Computed values

PBEsol on HSE06 geometries gives Fe on Ga's site next to Sn on Ga's site in wurtzite GaN (P63mc) (charge 0, spin 2, about Cs symmetry, nucleus: Ga with 4 N at 1.90 to 1.97 Å, 3.2 Å from the atom with the most spin, mean of 2 alike) (remark: the isotropic part lacks core polarization) an isotropic ⁶⁹Ga hyperfine coupling a of 10.1 MHz and an axial ⁶⁹Ga hyperfine coupling b (A∥ = a + 2b) of 0.62 MHz.
PBEsol on HSE06 geometries predicts that Li on Ga's site next to Zn on Ga's site in β-Ga2O3 (C2/m) (charge 0, spin 1/2, on the Ga site with 4 O at a mean 1.84 Å and the Ga site with 4 O at a mean 1.84 Å, about C1 symmetry, nucleus: Ga with 6 O at 1.94 to 2.09 Å, 1.98 Å from the atom with the most spin) (remark: the isotropic part lacks core polarization) has an isotropic ⁶⁹Ga hyperfine coupling a of -49.0 MHz and an axial ⁶⁹Ga hyperfine coupling b (A∥ = a + 2b) of 0.44 MHz.
PBEsol on HSE06 geometries predicts that Ga on As's site next to O on As's site in zinc-blende GaAs (F-43m) (charge 0, spin 1/2, about C1 symmetry, nucleus: Ga with 1 Ga at 2.37 Å and 3 As at 2.46 to 2.48 Å, 2.37 Å from the atom with the most spin) (remark: rough, as it's sensitive to the k-mesh; the isotropic part lacks core polarization) has an isotropic ⁶⁹Ga hyperfine coupling a of -42.7 MHz and an axial ⁶⁹Ga hyperfine coupling b (A∥ = a + 2b) of -0.57 MHz.
r²SCAN on HSE06 geometries gives hafnium at the gallium position in GaP (gallium(III) phosphide) (charge -1, spin 1, about C3v symmetry, nucleus: Ga with 4 P at 2.34 to 2.37 Å, 3.91 Å from the atom with the most spin, mean of 3 alike) (remark: the isotropic part lacks core polarization; in a test radical the isotropic part was over 25% off the all-electron value) an isotropic ⁶⁹Ga hyperfine coupling a of 135 MHz and an axial ⁶⁹Ga hyperfine coupling b (A∥ = a + 2b) of 1.57 MHz.
r²SCAN on HSE06 geometries gives Ga on Al's site next to interstitial N in wurtzite AlN (P63mc) (charge +2, spin 1/2, about C1 symmetry, nucleus: Ga with 3 N at 1.86 to 1.87 Å, part of the defect, 2.44 Å from the atom with the most spin) (remark: the isotropic part lacks core polarization; in a test radical the isotropic part was over 25% off the all-electron value) an isotropic ⁶⁹Ga hyperfine coupling a of 5.45 MHz and an axial ⁶⁹Ga hyperfine coupling b (A∥ = a + 2b) of 0.18 MHz.
r²SCAN on HSE06 geometries predicts that a defect pair of fluorine at an interstitial site and lithium at the zinc position in InGaZnO4 (IGZO) (P2/m) (Ga and Zn ordered in rows, charge -1, spin 1/2, about C1 symmetry, nucleus: Ga with 1 F at 1.87 Å and 5 O at 1.90 to 2.14 Å, 2.14 Å from the atom with the most spin) (remark: the isotropic part lacks core polarization; in a test radical the isotropic part was over 25% off the all-electron value) has an isotropic ⁶⁹Ga hyperfine coupling a of -42.4 MHz and an axial ⁶⁹Ga hyperfine coupling b (A∥ = a + 2b) of 0.65 MHz.